First-principles data

[r2SCAN + T-matrix and Boltzmann transport] ZnInGaO4 (space group R3m), vacancy on Ga's site, single-mode RTA at T = 300 K, ordered approximant, net defect charge -3 e, 1×10²⁶ defects/m³, e-ph scattering omitted (remark: this method missed its lab check on dopants that give free carriers; the defect's scattering is probably a little low; the real, disordered material conducts heat much less well; a lower structure may have been missed; this charge state may not be the stable one): MFP at the 50% point of the phonon thermal conductivity accumulation function = 210 nm